At the r²SCAN+rVV10 level, Cs3Sm2DySe6 (space group C2/m) shows an electron effective mass along [100] of 0.43 m_0, an electron mass parallel to the b-axis of 0.44 m_0 and an out-of-plane (⊥ ab) electron effective mass m* of 0.58 m_0.

At the r²SCAN+rVV10 level, ZrSeS (space group Pmn2_1) shows an electron mass parallel to the b-axis of 0.54 m_0, an electron effective mass along [100] of 0.83 m_0 and an electron effective mass along [001] of 16 m_0.

According to r²SCAN+rVV10, YScBr3 (space group C2/m) has an electron mass parallel to the b-axis of 1.1 m_0, an electron effective mass along a direction 4° from the reciprocal axis c* of 3.3 m_0 and an electron effective mass in a direction tilted 4 degrees from the a axis of 4.5 m_0.

At the r2SCAN level, K4Ti3S14 (space group C2/c) shows a conduction-band effective mass 15° off the bc-plane normal of 0.86 m_0 and a conduction-band effective mass at 15° from the c axis of 24 m_0.

At the r²SCAN+U level, Rb2KUBr6 (space group C2/m) shows an electron effective mass in a direction tilted 10 degrees from the a axis of 0.54 m_0 and an effective electron mass m*_e (⊥ to that direction) of 0.76 m_0.

At the r²SCAN+rVV10 level, Sr2SnBiP (space group P2_1/m) shows an electron mass parallel to the b-axis of 0.079 m_0, an electron effective mass along [001] of 0.20 m_0 and an electron effective mass m* parallel to the reciprocal axis a* of 0.78 m_0.

According to r2SCAN, InGa2N3 (space group Cc) has a conduction-band effective mass 4° off the bc-plane normal of 0.12 m_0 and an effective electron mass m*_e (⊥ to that direction) of 0.13 m_0.

At the r²SCAN+rVV10 level, ordered MoSe0.5S1.5 (space group P-6m2) shows an ab-plane effective electron mass of 0.45 m_0.

At the r2SCAN level, PuAmO3 (space group Pnma) shows an electron effective mass along [001] of 4.2 m_0, an electron effective mass along [100] of 7.8 m_0 and an electron mass parallel to the b-axis of 9.1 m_0.

At the r2SCAN level, Na3AmF8 (space group I4/mmm) shows an ab-plane effective electron mass of 7.9 m_0 and an electron effective mass along [001] of 13 m_0.

According to r²SCAN+rVV10, Sr2SnS4 (space group Cmmm) has an electron effective mass along [001] of 0.23 m_0, an electron mass parallel to the b-axis of 0.41 m_0 and an electron effective mass along [100] of 0.45 m_0.

At the r²SCAN+U level, CsAcCoO4 (space group P2_1/m) shows a conduction-band effective mass 6° off the bc-plane normal of 29 m_0.